First-principles data

Co2NiCu3 (P3m1) was studied in MS0, where its net magnetization equals 0.7 μ_B/atom.
The (100) surface of Co2PtPd (P4/nmm) (8.0 Å film) was studied in r²SCAN, where its WF equals 4.9 eV.
CsTlZn2Sb2(11-20) surface (#164) (11.3-Å-thick slab) was studied in PBEsol, where its γ_surf equals 0.4 J/m^2.
A Zn-for-Mn substitution in Ta2CrMn3 (#166) (x_Zn = 8.33%) was studied in PBEsol, where its electronic density of states near the Fermi level (within about 0.4 eV) equals 1.188 states/eV per atom, its spin polarisation near the Fermi level equals 6.30 %, its net magnetic moment of the simulation cell (spin only) equals 5.36 μB and its highest spin moment of any atom equals 0.655 μB.
Within r²SCAN, a neutral P antisite on the As site (site 1 of 2) in Y8As4PSe3 (#166) (supercell of 32 atoms) is found to have an average outward movement of the atoms coordinating the defect site of -0.039 Å and a largest displacement of a host atom of 0.039 Å.
FeCoNi2(10-10) surface (#164) (8.5-Å-thick slab) was studied in LDA (remark: doubtful: it includes the strain energy of another functional's geometry), where its γ_surf equals 3.0 J/m^2.
Ni3In(0001) surface (#194) (4.2-Å-thick slab) was studied in PBEsol+DMFT, where its largest screened d-shell local moment in the paramagnetic phase equals 0.352 μB, its largest instantaneous d-shell magnetic moment equals 1.019 μB and its effective mass enhancement equals 2.562.
Within HSE06, the (110) surface of Co5Ga4Al (P4/mmm) (8.0 Å film) is found to have a theoretical bandgap energy of 0.0 eV.
Within PBEsol, Na2Li2ZrS3O (#8) is found to have a hole eff. mass (directional harmonic avg.) of 0.760 m_0.
Ti5In3 (P63/mcm) was studied in r²SCAN, where its electronic density of states near the Fermi level (within about 0.4 eV) equals 1.074 states/eV per atom.
Within PBEsol, Ti6ZnSn (P4/mmm) is found to have an electronic density of states near the Fermi level (within about 0.4 eV) of 1.201 states/eV per atom and an enthalpy of mixing ΔH_mix from the Pm-3m end members Ti3Sn and Ti3Zn of -6.845 meV atom⁻¹.
A P-for-S substitution in Pd3S (#63) (1 out of 8) was studied in PBEsol, where its electronic density of states near the Fermi level (within about 0.4 eV) equals 0.566 states/eV per atom.
Within PBEsol, Ir2ZnGa (#123) is found to have an electronic density of states near the Fermi level (within about 0.4 eV) of 0.301 states/eV per atom.
A F-for-O substitution (site 4 of 8) in Ca3LaTi4O12 (#6) (1 out of 24) was studied in N12 (remark: doubtful: it includes the strain energy of another functional's geometry), where its substitution energy equals 0.0 eV.
Within PBEsol, Mg5Rh6Sn(0 1 0) surface (#65) (19.7-Å-thick slab) is found to have a WF of 4.3 eV.
Within rev-vdW-DF2, HfPdGa2(1 0 0) surface (#62) (9.8-Å-thick slab) is found to have a WF of 4.5 eV.
MoRuAl4(0 1 0) surface (#65) (16.9-Å-thick slab) was studied in WC, where its electronic density of states near the Fermi level (within about 0.2 eV) equals 0.632 states/eV per atom.
Within LDA, TiCoP (#62) is found to have an electronic density of states near the Fermi level (within about 0.4 eV) of 0.489 states/eV per atom.
Within HSE06, Ca3FeN3(1 1 0) surface (#63) (12.8-Å-thick slab) is found to have an ionization potential (IP) of 2.7 eV.
Ag3P11 (#8) was studied in r²SCAN, where its length of lattice vector a equals 13.04 Å, its unit cell dimension b equals 7.591 Å and its unit cell dimension c equals 6.634 Å.
Within HSE06, a Sn-for-Pb substitution in FrPbF3 (#161) (1 out of 6) is found to have a length of lattice vector a of 7.029 Å, a unit cell dimension c of 16.40 Å, a mean dopant–neighbour distance over the 6 closest atoms of 2.437 Å and a change in average atomic volume of 0.886 %.
MnPt7Ge2(1 0 0) surface (#139) (7.9-Å-thick slab) was studied in r²SCAN, where its γ_surf equals 1.7 J/m^2.
Au substituting for Ag in Mg2La3Ag (P4/mmm) (1 in 4) was studied in r²SCAN, where its substitution energy equals -1.2 eV.
Within PBEsol, Sc3Zn2In(1 0 1) surface (#123) (9.5-Å-thick slab) is found to have a γ_surf of 1.5 J/m^2.
Within r²SCAN, an In-for-Cd substitution (site 1 of 3) in MgCd3Hg2Te6 (#156) (1 out of 9) is found to have a length of lattice vector a of 4.661 Å, a unit cell dimension c of 22.62 Å, a mean dopant–neighbour distance over the 4 closest atoms of 2.897 Å and a change in average atomic volume of 0.983 %.
Within vdW-DF2, LaSc2Ga4(1 0 0) surface (#71) (10.2-Å-thick slab) is found to have an electronic density of states near the Fermi level (within about 0.2 eV) of 0.953 states/eV per atom.
Within r2SCAN+D3(BJ)+SOC, Cu3Au-type Pt3In(1 1 1) surface (11.5-Å-thick slab) is found to have an electronic density of states near the Fermi level (within about 0.2 eV) of 0.752 states/eV per atom.
Neutral interstitial H in RbTl3I4 (#65) (supercell of 32 atoms) was studied in DSH, where its theoretical E_gap (HOMO-LUMO) equals 2.038 eV, its net magnetic moment of the simulation cell (spin only) equals 1 μB and its highest spin moment of any atom equals 0.567 μB.
A two-dimensional (2D) nanosheet of Ta2ReS5Se (#8) (1 layer thick) was studied in LDA (remark: doubtful: it includes the strain energy of another functional's geometry), where its E_f equals -1.1 eV/atom.
Within HSE12s, double perovskite La2NiPtO6(0 1 0) surface (8.5-Å-thick slab) is found to have a theoretical bandgap energy of 0.0 eV.
Pd2CuAl3(11-20) surface (#164) (8.5-Å-thick slab) was studied in r²SCAN, where its γ_surf equals 1.3 J/m^2.
Within HSE06, the (010) surface of BaPt2InSn (P21/m) (4.7 Å film) is found to have a WF of 2.9 eV.